With r²SCAN+rVV10//rev-vdW-DF2, we obtain for the decomposition of chemisorbed or physisorbed HCN to surface-bound CH and N on Co/Si-terminated CoSi$_2$(110) (remark: the same calculation in rev-vdW-DF2 missed its lab check) an activation barrier from the adsorbed reactant of 1.11 eV and an energy of the transition state relative to the gas-phase reactant of -0.64 eV.